monoclinic Ge3 Hf2 N8 Si1 (C2) | LAK (remark: doubtful: it includes the strain energy of another functional's geometry) | enthalpy of mixing ΔH_mix from the C2 end members Ge3Si3N8 and Ge3Hf3N8 35.30 meV per atom
monoclinic Ge3 Hf1 N8 Si2 (C2) | DFT-PBE (remark: doubtful: it includes the strain energy of another functional's geometry) | enthalpy of mixing ΔH_mix from the C2 end members Ge3Si3N8 and Ge3Hf3N8 34.96 meV per atom